{"formula": "Pt2Al3", "sg": "P-3m1", "case": "migration of a lattice Al atom into a neighboring V_Al site, Al(1a) → Al(2d) jump, d = 3.04 Å, fractional displacement (0.33, 0.67, -0.35)", "xc": "RPBE + a wind-force scattering model", "remark": "the same calculation in r2SCAN missed its lab check; its sign is often wrong in transition metals", "electromigration wind-force coefficient K, Z*_wind × ρ, with j parallel to the jump vector (negative = force in the direction of electron flow) [uOhm cm]": -44}
{"formula": "Ta", "sg": "Im-3m", "case": "impurity-diffusion jump of one rhodium atom into a neighboring tantalum vacancy, migration path of 2.86 Å, initial-to-final site vector (0.5, 0.5, 0.5) in crystal coordinates", "xc": "RPBE + a wind-force scattering model", "remark": "the same calculation in r2SCAN missed its lab check; its sign is often wrong in transition metals", "electromigration wind-force coefficient K, Z*_wind × ρ, with j parallel to the jump vector (negative = force in the direction of electron flow) [uOhm cm]": 66}